According to DFT-PBEsol, Bi₃AuNi (P2₁/m) has a D(E) averaged from about 0.2 eV below to about 0.2 eV above EF of 0.452 states/eV per atom.